Simulation summary

[r²SCAN with HSE06 band edges] Zn3SeS2 [Cc], vacant sulfur site, 4a site at (0.39, 0.25, 0.63) (remark: further charges may be stable): emission FWHM at 300 K for electron capture in charge state +1 = 0.59 eV